Compound  Case  Method  Remark  ¹⁷O quadrupolar coupling constant C_Q [MHz]
amorphous InGaZnO4 (cooled at 3 K/ps)  O atom (bonded to 2 In, 1 Ga and 1 Zn; to 2 In and 1 Zn without the defect; 2.82 Å from the defect) at an O vacancy holding two H (charge +2; as one H on metal and a hydroxyl; the missing O was bonded to 3 In and 1 Zn; nearest metals In at 2.1 Å, In at 2.1 Å, In at 2.6 Å, Zn at 2.7 Å and Ga at 3.2 Å)  HSE06 on r2SCAN geometries  such values missed their lab check; a learned potential made the glass  -3.69